First-principles data

tetragonal LaRh<sub>2</sub>Si<sub>2</sub> [I4/mmm] was studied in r2SCAN, where its root-mean-square displacement of La along one axis at 0 K equals 0.034 Å, its root-mean-square displacement of Rh along one axis at 0 K equals 0.033 Å and its root-mean-square displacement of Si along one axis at 0 K equals 0.048 Å. BaSrF4 [P4/mmm] was studied in r2SCAN, where its rms vibrational amplitude of barium in the c direction at 298 K equals 0.086 Å, its rms displacement of Ba perpendicular to c at 298 K equals 0.087 Å, its rms vibrational amplitude of strontium in the c direction at 298 K equals 0.087 Å, its rms displacement of Sr perpendicular to c at 298 K equals 0.088 Å, its rms vibrational amplitude of fluorine in the c direction at 298 K equals 0.108 Å and its rms displacement of F perpendicular to c at 298 K equals 0.109 Å. Within r2SCAN+U, trigonal BaMnAsO<sub>6</sub> [P312] is found to have a phonon band centre of 365 cm-1, a first-moment Debye temperature of 699 K, a largest phonon band gap of 40 cm-1, a phonon zero-point energy E<sub>ZP</sub> of 67.8 meV/atom and a mass-specific isochoric heat capacity at 298 K of 0.465 kJ/(kg K). orthorhombic LiLaSn<sub>2</sub> [Cmcm] was studied in PBEsol+SOC, where its energy below which phonons contribute half of the electrical resistivity at 77 K equals 8.4 meV.